First-principles data

Task: estimate the r2SCAN result for Ba5YO6 (barium yttrium oxide) (space group C2/m).
Answer: mean atomic volume 19.6 Å³/atom

Task: estimate the vdW-DF-cx result for GeReS3 (space group P2_1/c).
Answer: mean atomic volume 18.8 Å³/atom

Q: What does r²SCAN+rVV10 give for MgAlPO (space group I-4m2)?
A: The mean atomic volume is 15.4 Å³/atom.

Task: estimate the r2SCAN result for SrNbO2 (strontium niobium oxide) (space group R-3).
Answer: mean atomic volume 15.1 Å³/atom

Q: What does r2SCAN give for Ca3Y2Sb4 (calcium yttrium antimonide) (space group Cmcm)?
A: The mean atomic volume is 30.7 Å³/atom.

Q: What does r²SCAN+U give for CrV2O6 (chromium vanadium oxide) (space group P2_1)?
A: The mean atomic volume is 9.9 Å³/atom.

Q: What does r2SCAN give for the Cr-Cu-Ga compound Cr2Cu5Ga3 (space group Pmm2)?
A: The mean atomic volume is 12.9 Å³/atom.

Q: What does r2SCAN give for the Cr-Fe-Ni compound CrFeNi2 (space group P4/mmm)?
A: The mean atomic volume is 11.4 Å³/atom.